With r2SCAN, we obtain for TaNi4Al5 in #123 a unit-cell edge length a of 2.865 Å, a unit cell dimension c of 15.41 Å, a ρ_calc of 7.228 g cm⁻³, a mean nearest-neighbour distance of 2.510 Å, a minimum distance from Ni to its nearest neighbors of 2.465 Å and a first-shell Ni bond distance (max.) of 2.480 Å.
With PBEsol, we obtain for Ni4Pd3In3 in P2/m (on the lattice of Ni4Cu3In3) a calculated band gap of 0.00 eV.
With r²SCAN+rVV10, we obtain for monoclinic GeAs a V/N of 23.5 Å^3/atom.
With SevenNet-0 (machine-learned potential), we obtain for BaSrCo2O6 in #187 a V/N of 13.1 Å^3/atom.
With PBEsol, we obtain for Sc2SbSe in #59 a θD from elastic constants of 344.9 K.
Calculations on Cu3Se2 in #155 (+2.4% biaxial strain in the (0001) plane) with AM05 yield a density of states within about 0.2 eV of the Fermi energy of 0.735 states/eV per atom.
With vdW-DF2, we obtain for AuAlSe2 in R-3m (remark: doubtful) a directional harmonic mean hole mass ⟨1/mh*⟩⁻¹ of 0.585 m_e.
With r2SCAN, we obtain for Mg3ZnPb2S4Se2 in #1 a V/N of 26.4 Å^3/atom.
With rev-vdW-DF2, we obtain for TiRuAl in #38 (-1.5% uniaxial strain along [001]) a V/N of 15.4 Å^3/atom.
Calculations on Fe5BGe2 in #140 with r2SCAN yield a density of states within about 0.4 eV of the Fermi energy of 0.618 states/eV per atom, a near-EF spin polarization of -50.27 %, a G_VRH of 66.74 GPa, an isotropic Young's modulus in the Voigt–Reuss–Hill (VRH) scheme of 172.7 GPa, an elastic stiffness constant C11 of 213.1 GPa and an elastic stiffness constant C12 of 104.5 GPa.
With PBEsol, we obtain for MnPd2In in Fm-3m (+3% biaxial strain in the (001) plane) a ρ_calc of 10.10 g cm⁻³, a mean nearest-neighbour distance of 2.738 Å, a minimum distance from In to its nearest neighbors of 2.738 Å, a first-shell In bond distance (max.) of 2.738 Å and a lattice strain Δd/d0 of the (001) planes of -5.495 %.
Calculations on RbKSrCr2O8 in #160 (+1.5% biaxial strain in the (0001) plane) with HSE06 yield a unit-cell edge length a of 5.831 Å, a unit cell dimension c of 21.41 Å, a ρ_calc of 3.511 g cm⁻³, a mean nearest-neighbour distance of 1.861 Å, a minimum distance from Cr to its nearest neighbors of 1.600 Å and a first-shell Cr bond distance (max.) of 1.637 Å.
Calculations on Ag4InGaAl2S8 in #38 with M06-HF yield a calculated smallest valence-to-conduction band gap at the same k-point of 7.357 eV and a median photon energy hν for optical transitions of 12.84 eV.
Measurements on GaSe (phase not stated) find a formation enthalpy of -161.2 kJ/mol. Calculations on GaSe in #194 with r²SCAN+D3(BJ) yield a formation energy from the elements of -0.33 eV atom⁻¹.
Calculations on MgFe2TaO6 in #146 with HSE06 (remark: not the ground state) yield a calculated band gap of 1.27 eV.
With HSE06, we obtain for Mg5TeSe4 in #71 (remark: doubtful) an electron effective mass m* of 0.28 m_e.
In the lab, Bi (phase not stated) shows a band gap of 0.8 eV (monolayer, planar honeycomb bonded to SiC(0001), topologically nontrivial gap). Calculations on Bi-IV with HSE06 yield a calculated band gap of 0.00 eV.
With r2SCAN, we obtain for Sr4AuCu3 in #25 a V/N of 28.6 Å^3/atom.
With mBEEF, we obtain for GdPd2In3 in P6/mmm a V/N of 21.2 Å^3/atom.
With r2SCAN, we obtain for BaSr2MgTe4 in P-1 a directional harmonic mean hole mass ⟨1/mh*⟩⁻¹ of 0.388 m_e and a ΔE relative to the P2/m ordered structure (46% unlike pairs) of -20.11 meV atom⁻¹.
Calculations on In4S2SeTe3 in #44 with r2SCAN yield a V/N of 26.8 Å^3/atom.
With HSE06+D3(BJ), we obtain for Ti2F3Br3 in #38 (remark: doubtful: it includes the strain energy of another functional's geometry) a formation energy from the elements of -2.35 eV atom⁻¹.
Calculations on Ba4SrMgN2Bi2 in Cmmm with r2SCAN yield a bulk modulus of 42 GPa.
Calculations on Na2AuCoO4 in #6 with DD-r²SCANH yield a calculated band gap of 4.07 eV.